Simulation summary

When adsorbed Fe cluster of size n = 2 on Pt(111) (most stable configuration found, no reaction with the surface) is calculated with RPBE (remark: the same calculation in r2SCAN+rVV10 missed its lab check), the energy gain per atom on clustering of isolated adatoms (positive if clustering is favourable) is -0.08 eV, the E_(N−1) + E_1 − E_N (adsorbed clusters and isolated adatom) is -0.15 eV, the formation energy per atom relative to the bulk metal is 0.45 eV and the energy released per atom on forming the adsorbed cluster from free gas-phase atoms (positive if exothermic) is 3.82 eV.
We ran RPBE on Mg_n (n = 3) on O-precovered W(110) (½ ML O in threefold hollows, 2×1 periodicity) (lowest energy found, reactions with the surface allowed) (remark: the same calculation in r2SCAN+rVV10 missed its lab check; it reacts with the surface, and a lower structure may well be missing) and found that its energy gain per atom on clustering of isolated adatoms (positive if clustering is favourable) is 0.44 eV, its formation energy per atom relative to the bulk metal is -0.40 eV and its energy released per atom on forming the adsorbed cluster from free gas-phase atoms (positive if exothermic) is 1.73 eV.